one-shot HSE06 on r2SCAN+rVV10 orbitals and geometries gives a substrate-free film of 7 cation layers cut parallel to (0001) from a wurtzite-type AlN crystal (P63mc) (2×2 cell of 33 Å², terminated by 3 OH⁻ (positive face) and 3 H⁺ (negative face), with 1 Al replaced by Ga in the surface cation layer at the negative face) (remark: not checked against measurements) a solution energy (taking up wurtzite GaN and giving off wurtzite AlN) of -0.052 eV per Ga.